DFT results

Neutral lithium on the phosphorus site in Co1 Li1 O4 P1 [C2/c, monoclinic] (42-atom cell, from the pure elements) was studied in HSE06 hybrid DFT (remark: doubtful: it includes the strain energy of another functional's geometry), where its formation energy equals 8.66 eV.
Within r2SCAN meta-GGA, the (010) surface of Ca3Pd2Sn3 [C2/m] (4.6 Å film) is found to have a computed band gap of 0.00 eV.
Within DFT (PBEsol), gold at the zinc position (site 2 of 3) in Ca1 Sc2 Zn9 [C2/m, monoclinic] (1 in 27) is found to have a substitution energy of -0.55 eV.
Ca2AuO2Br [R-3m] was studied in r2SCAN meta-GGA, where its electron effective mass equals 0.56 electron masses.
Within HSE06 hybrid DFT, a (010)-oriented B2 Co1 Mn1 surface [Pmc2₁, orthorhombic] (4.0 Å film) (remark: doubtful) is found to have a computed band gap of 0.29 eV.
Within AK13, BaCuBiSe3 [P-1] is found to have a computed widest gap near the Fermi level of 1.137 eV and a computed gap between filled and empty levels of 1.137 eV.
A neutral arsenic monovacancy in a sheet of As1 P1 (32-atom cell) was studied in DFT (PBEsol) (remark: doubtful: a missing or small moment may come from starting with too little spin, or none), where its work function equals 5.43 eV.
Within vdW-DF-cx, the (100) surface of ScInN2 [Pmma] (11.3 Å film) is found to have a work function of 3.69 eV.
A neutral aluminum monovacancy in Al2 Ca1 S2 Se2 [Cccm, orthorhombic] (56-atom cell) was studied in GW (G₀W₀@r2SCAN), where its computed gap between filled and empty levels equals 1.423 eV.
Within SCAN+rVV10, Ga1 Hf5 [Cmmm, orthorhombic] (remark: doubtful: it includes the strain energy of another functional's geometry) is found to have a formation energy of -0.17 eV per atom.
Within r2SCAN meta-GGA, a (11-20)-oriented C2 Nb2 Ta1 V1 surface [P3m1, trigonal] (9.2 Å film) is found to have a work function of 3.39 eV.
Within DFT (PBEsol), Ru substituting for Zn in kesterite Cu2ZnGeS4 [I-4] (1 in 4) is found to have a substitution energy of 2.48 eV.
Within HSE06+D3, a 2D slab of Cl1 Sb1 Se1 [R-3m, rhombohedral] (1 layer) is found to have a computed band gap of 1.93 eV.
Li2Y2IBr7 [Cm] was studied in HSE06+D3, where its mean distance from I to its 3 nearest neighbours equals 2.943 Å and its mean distance from Br to its 3 nearest neighbours equals 2.798 Å.
Within PET-OMAD-S (machine-learned potential), I2 Rb1 Tl1 [R-3m, rhombohedral] is found to have a shear modulus (Hill average) of 5.47 GPa, a Young's modulus (Hill average) of 14.50 GPa, a Poisson's ratio (Hill average) of 0.325, a longitudinal speed of sound in a polycrystal of 2.034 km/s, a transverse speed of sound in a polycrystal of 1.037 km/s and an elastic Debye temperature of 97.73 K.
Within r2SCAN meta-GGA, a (10-10)-oriented Ca4 In3 surface [R-3, rhombohedral] (8.3 Å film) is found to have a work function of 3.18 eV.
Ag3 Al1 Ga2 Se6 [I-4, tetragonal] was studied in DFT (PBEsol), where its elastic constant C13 equals 52.70 GPa, its elastic constant C33 equals 71.56 GPa, its elastic constant C44 equals 22.75 GPa and its Poisson's ratio (Hill average) equals 0.363.
Ga substituting for Cd in CdInSbSe [R3m] (1 in 7) was studied in r2SCAN meta-GGA, where its lattice constant a equals 4.516 Å, its lattice constant c equals 21.82 Å, its mean distance from the doped site to its 4 nearest neighbours equals 2.645 Å and its change in volume per atom equals -0.160 %.
Within PET-MAD-S 1.6 (machine-learned potential), Cl6 Rb2 Ta1 [Fm-3m, cubic] is found to have a longitudinal speed of sound in a polycrystal of 2.634 km/s, a transverse speed of sound in a polycrystal of 1.501 km/s and an elastic Debye temperature of 163.1 K.
Within DFT (PBEsol), a (11-20)-oriented Al1 N1 Zr2 surface [R-3m, rhombohedral] (9.6 Å film) is found to have a density of states within about 0.2 eV of the Fermi level of 0.471 states/eV per atom.
Sr substituting for Rb (6-fold site) in Rb3RhH6 [Fm-3m] (1 in 12) was studied in WC (remark: doubtful: it includes the strain energy of another functional's geometry), where its substitution energy equals 0.72 eV.
Within r2SCAN meta-GGA, Au1 Bi1 [P6₃/mmc, hexagonal] is found to have a computed band gap of 0.00 eV.
A neutral ruthenium monovacancy in Ge2 Rh1 Ru1 Sr2 [P-4m2, tetragonal] (24-atom cell) was studied in HISS, where its density of states within about 0.4 eV of the Fermi level equals 0.440 states/eV per atom.
Within r2SCAN+D3(BJ), neutral tin on the molybdenum site in Mo1 Sn5 [I4/mcm, tetragonal] (24-atom cell, Mo-rich) is found to have a formation energy of 2.97 eV.